{"compound": "isolated slab with 8 metal-atom layers built from bulk ferroelectric Pca21 Hf0.5Zr0.5O2 in the (010) orientation", "system": "P_s along c, interleaved Hf and Zr atomic layers, double-sided H2O adsorption, 2 per side per 27 Å² cell", "method": "one-shot HSE06 on r2SCAN+rVV10 orbitals and geometries", "remark": "not checked against measurements; sensitive to the arrangement of H", "ionization energy shift with respect to the bare film (referenced to the bulk band edge, average of both faces) [eV]": -0.69}
{"compound": "ligand exchange [Ru(H2O)6]³⁺ + Br⁻ → [RuBr(H2O)5]²⁺ + H2O in water", "method": "PBE0-D3(BJ)/SMD//B3LYP-D4 with 12 explicit outer waters", "remark": "the same calculation in ωB97M-V/SMD missed its lab check; the method's mean absolute error on like measurements is 2.2 log units", "log10 of the stability constant at 25 °C": 1.4}